DFT results

YAg2Zn2 (I4/mmm), +2.4% biaxial strain in the (110) plane | r²SCAN | V/N: 19.8 Å3/atom
LiAuAl2S4 (I-4, #82) | vdW-DF-cx | orientationally averaged effective hole mass (harmonic average): 1.449 m₀
Zr2TiS3H3Cl3 (Cm, #8) | HSE06+D3(BJ) | B_0: 56 GPa
SrCu2SiAs (I4mm), on the lattice of SrPd2SiAs | LDA | near-Fermi-level density of states (DOS, window half-width ≈ 0.2 eV): 0.269 states/eV per atom
BaSr3I4Br4 (Pm) | r2SCANh | calculated band gap: 4.65 eV
La2AgAu (Amm2, #38) | GGA-PBEsol | B_0: 63 GPa
lithium scandium oxide (LiScO2) (I41/amd, #141) | BLYP | V/N: 10.8 Å3/atom
Cu2CdSiS2Te2 (C2, #5), uniaxial strain ε = -1% along [001] | HSE | lattice constant a: 12.38 angstrom | cell parameter along the b axis: 5.844 angstrom | unit-cell edge length c: 5.751 angstrom | D_calc: 5.191 g cm⁻³ | mean NN distance: 2.347 angstrom | minimum distance from Si to its nearest neighbors: 2.161 angstrom
HgMg5S3Se3 (P3m1) | PET-OMat-S+D3(BJ) (machine-learned potential) | formation enthalpy: -1.14 eV atom⁻¹
TcNiPdSe6 (P312, #149) | rev-vdW-DF2 (remark: doubtful) | V/N: 19.5 Å3/atom
CaMgZnAl (F-43m, #216), 1.5 GPa | PET-MAD-S 1.6 (machine-learned potential) (remark: without LO-TO splitting) | highest optical phonon frequency at Γ: 262 cm-1
SnGe4 (R3m, #160), +1.6% [0001] uniaxial strain, lateral dimensions fixed | HSE | calculated band gap: 0.00 eV
NbPtZn (P-6m2, #187) | r²SCAN | D_calc: 12.73 g cm⁻³ | mean NN distance: 2.610 angstrom | lattice constant a: 4.392 angstrom | unit-cell edge length c: 2.759 angstrom | average Pt-site bond length (11 nearest neighbors): 2.768 angstrom
SrMgAu2Zn2 (P-3m1) | GGA-PBEsol (remark: without LO-TO splitting) | highest optical phonon frequency at Γ: 222 cm-1
W2RhAg (I4/mmm, #139) | GGA-PBEsol | (ρλ)_avg over directions: 8.742 10⁻¹⁶ Ω m² | ρλ perpendicular to the c-axis: 7.827 10⁻¹⁶ Ω m² | (ρλ)_c: 11.41 10⁻¹⁶ Ω m² | polycrystalline Poisson's ratio ν (Hill average): 0.348
Ba3NiO4 (R-3c, #167) | rigid-ion Morse (force field) | V/N: 18.9 Å3/atom